* reaction cyclo[CH(SiH3)CHCHCHCH]* → (Cp)* + SiH3* on CsCl-type RuSi(110): non-spin-polarized r2SCAN+rVV10//rev-vdW-DF2 in VASP (remark: the same calculation in rev-vdW-DF2 missed its lab check; these minima needn't be the lowest) ETS − E_min, with min the local minimum just before the transition state 1.050 eV, Ea,rev from the local minimum directly following the TS 0.264 eV
* reaction SiHBr* → SiH* + Br* on tetragonal MoSi2(112): non-spin-polarized r2SCAN+rVV10//rev-vdW-DF2 (remark: the same calculation in rev-vdW-DF2 missed its lab check; these minima needn't be the lowest) ETS − E_min, with min the local minimum just before the transition state 0.085 eV, Ea,rev from the local minimum directly following the TS 0.637 eV
* HCHO* → CH2* + O* on Mo5Si3(110): non-spin-polarized r2SCAN+rVV10//rev-vdW-DF2 in VASP (remark: the same calculation in rev-vdW-DF2 missed its lab check; these minima needn't be the lowest) ETS − E_min, with min the local minimum just before the transition state 1.166 eV, Ea,rev from the local minimum directly following the TS 2.099 eV
* reaction cyclo[CH2CHCHCHCHCH]* → C6H6* + H* on tetragonal WSi2(112): non-spin-polarized r2SCAN+rVV10//rev-vdW-DF2 in VASP (remark: the same calculation in rev-vdW-DF2 missed its lab check; these minima needn't be the lowest) ETS − E_min, with min the local minimum just before the transition state 0.283 eV, Ea,rev from the local minimum directly following the TS 0.616 eV
* reaction MoCp(CO)* → Mo(Cp)* + CO* on Mo(111): non-spin-polarized r2SCAN+rVV10//rev-vdW-DF2 in VASP (remark: the same calculation in rev-vdW-DF2 missed its lab check; these minima needn't be the lowest) ETS − E_min, with min the local minimum just before the transition state 0.044 eV, Ea,rev from the local minimum directly following the TS 0.731 eV
* CHCHCCC(a) → CHCHC(a) + C2(a) at the NiSi(111) surface: non-spin-polarized r2SCAN+rVV10//rev-vdW-DF2 in VASP (remark: the same calculation in rev-vdW-DF2 missed its lab check; these minima needn't be the lowest) ETS − E_min, with min the local minimum just before the transition state 0.848 eV, Ea,rev from the local minimum directly following the TS 1.311 eV
* the reaction AlH(CH3)Cl* → AlHCl* + CH3* on Al3Ti(110): non-spin-polarized r2SCAN+rVV10//rev-vdW-DF2 (remark: the same calculation in rev-vdW-DF2 missed its lab check; these minima needn't be the lowest) ETS − E_min, with min the local minimum just before the transition state 0.604 eV, Ea,rev from the local minimum directly following the TS 0.164 eV
* reaction NH* → H* + N* on Al3Ta(110): non-spin-polarized r2SCAN+rVV10//rev-vdW-DF2 (remark: the same calculation in rev-vdW-DF2 missed its lab check; these minima needn't be the lowest) ETS − E_min, with min the local minimum just before the transition state 1.823 eV, Ea,rev from the local minimum directly following the TS 0.904 eV